When an O vacancy in amorphous In-Ga-Zn oxide (In:Ga:Zn = 3:1:2) (168-atom sample no. 6) is calculated with HISS + transition-state theory with r2SCAN prefactors (remark: a learned potential made the glass; not checked against measurements; corrected for the glass's own relaxation; a lower path may be missing), the lg(D0 / cm² s⁻¹), charge state +2, Arrhenius fit over 100–400 °C is -1.0.
When an O vacancy in amorphous In-Ga-Zn oxide (In:Ga:Zn = 4:1:1) (174-atom sample no. 4) is calculated with r2SCAN + transition-state theory (remark: a learned potential made the glass; not checked against measurements; corrected for the glass's own relaxation), the lg(D0 / cm² s⁻¹), charge state +2, Arrhenius fit over 100–400 °C is -0.8.
We ran DD-PBE0 + transition-state theory with r2SCAN prefactors on O vacancy in amorphous In–Ga–O with a cation ratio In:Ga of 2:1 (180-atom cell, configuration 4) (remark: a learned potential made the glass; not checked against measurements) and found that its lg(D0 / cm² s⁻¹), charge state +2, Arrhenius fit over 100–400 °C is -1.3.